Computed values

HSE06 gives Y on Si's site in beta-Si3N4 (space group P63/m) (in its lowest form at each charge) (remark: not checked against measurements) a transition level above valence band (+1/0) of 0.39 eV, a pressure coefficient of the transition level's height above the valence band (+1/0) of 57 meV/GPa and a pressure coefficient of the transition level's depth below the conduction band (+1/0) of -43 meV/GPa.
G₀W₀@r2SCAN + r2SCAN relaxation energies gives a Cl interstitial (Cl_i) in rutile SnO2 (remark: a lower state may be missing; an unsure finite-size correction; the host's gap may be too narrow; not converged with the cell's size; not checked against measurements) a transition level above valence band (+3/+1) of 0.67 eV.
DD-r2SCAN gives Ni replacing Ga (NiGa) in GaAs (μ_tot(q = 0) = 3 μB, μ_tot(q = -1) = 2 μB) a transition level above valence band (0/-1) of 0.25 eV and a transition level below conduction band (0/-1) of 1.10 eV. When GaAs (F-43m) is measured, the defect level above the valence band is 0.35 eV (for Ni, acceptor) and the defect level above the valence band is 0.21 eV (for Ni, acceptor).
r2SCAN with HSE06 band edges gives Re replacing Si (ReSi) in sinoite (Si2ON2) (remark: spin-orbit coupling matters here, and is left out; less sure for a partly filled d or f shell; the host's gap may be too narrow) a transition level above valence band (+2/+1) of 1.06 eV, a transition level below conduction band (+2/+1) of 5.56 eV, a transition level above valence band (+1/0) of 2.86 eV, a transition level below conduction band (+1/0) of 3.76 eV, a transition level above valence band (0/-2) of 4.55 eV and a transition level below conduction band (0/-2) of 2.06 eV.
DD-RSH-CAM gives La replacing Ta (LaTa) in ferroelectric LiTaO3 (remark: less sure for a partly filled d or f shell) a transition level above valence band (+4/+2) of 2.07 eV, a transition level below conduction band (+4/+2) of 4.55 eV, a transition level above valence band (+2/-2) of 2.31 eV and a transition level below conduction band (+2/-2) of 4.31 eV.
r2SCAN with HSE06 band edges predicts that Br replacing Ge (BrGe) in ordered Ge0.25Si0.75 (space group #115) (ordered phase of the alloy) (remark: this method missed its lab check) has a transition level above valence band (+1/0) of 0.72 eV and a transition level below conduction band (+1/0) of 0.21 eV.
r2SCAN gives an Y atom dissolved interstitially in amorphous SiO2 (averaged over the lowest-energy site in each cell) (remark: not checked against measurements; a learned potential made the glass; charge or spin leaves the guest in some cells) a transition level above valence band (+3/+2) of 2.18 eV and a transition level above valence band (+2/+1) of 2.19 eV.
r2SCAN gives Ag on Ge's site in diamond-cubic Ge (space group Fd-3m) (net spin 2 μB at charge -1 and 1 μB at charge -2) (remark: the spin is unsure; this method missed its lab check) a transition level above valence band (-1/-2) of 0.44 eV and a transition level below conduction band (-1/-2) of 0.00 eV. Experimentally, Ge (Fd-3m) has a defect level below the conduction band of 0.28 eV (for Ag, acceptor, second of three levels) and a defect level below the conduction band of 0.288 eV (for Ag, acceptor, -/2-, substitutional, DLTS).
r2SCAN predicts that C replacing O complexed with a H interstitial (C_O–H_i) in m-HfO2 (most favourable atomic arrangement for each defect charge) (remark: not checked against measurements) has a transition level above valence band (+3/+1) of 1.73 eV, a pressure coefficient of the transition level's height above the valence band (+3/+1) of -7 meV/GPa and a pressure coefficient of the transition level's depth below the conduction band (+3/+1) of 12 meV/GPa.
DD-RSH-CAM + a hydrogenic model with r2SCAN's band mass gives a B interstitial (B_i) in rutile GeO2 (space group #136) (remark: a lower state may be missing; the host's gap may be too wide; this method missed its lab check) a transition level above valence band (+1/0) of 5.21 eV and a transition level below conduction band (+1/0) of 0.02 eV.
r2SCAN+rVV10 with HSE06 band edges gives C on Te's site in rhombohedral Bi2Te3 (space group R-3m) (on the 6c site with 3 Bi + 2 Te neighbours at a mean 3.36 Å) (remark: spin-orbit coupling matters here, and is left out; this method missed its lab check) a transition level above valence band (-1/-2) of 0.42 eV and a transition level below conduction band (-1/-2) of 0.42 eV.
r2SCAN with HSE06 band edges gives P on Cu's site in Cu2O (space group Pn-3m) (remark: spin-orbit coupling matters here, and is left out; the carriers probably lie mostly on the host's atoms) a transition level above valence band (+1/-1) of 0.88 eV and a transition level below conduction band (+1/-1) of 1.15 eV.
r2SCAN+rVV10 predicts that a vacancy on an inner site of N in free-standing monolayer WSi2N4 (remark: such values missed their lab check) has a transition level above valence band (+1/0) of 0.62 eV, a transition level below conduction band (+1/0) of 1.62 eV, a transition level relative to the vacuum level (+1/0) of -4.60 eV, a transition level above valence band (0/-1) of 1.53 eV, a transition level below conduction band (0/-1) of 0.71 eV and a transition level relative to the vacuum level (0/-1) of -3.69 eV.
DD-RSH-CAM predicts that Y on Mo's site in 3R-MoS2 (space group R3m) (remark: the carriers may be the host's own; this method missed its lab check) has a transition level above valence band (-1/-2) of 0.68 eV and a transition level below conduction band (-1/-2) of 0.70 eV.
HSE06 predicts that an adatom of S on free-standing monolayer SnS (puckered) (remark: an unsure charge correction; such values missed their lab check) has a transition level above valence band (+2/0) of 0.20 eV, a transition level below conduction band (+2/0) of 2.03 eV and a transition level relative to the vacuum level (+2/0) of -5.01 eV.
dielectric-dependent range-separated hybrid r2SCAN gives O_Se in free-standing puckered monolayer GeSe (remark: one charge is never the lowest in HSE06 (negative U); an unsure charge correction; such values missed their lab check) a transition level above valence band (-1/-2) of 2.13 eV, a transition level below conduction band (-1/-2) of 0.52 eV and a transition level relative to the vacuum level (-1/-2) of -3.38 eV.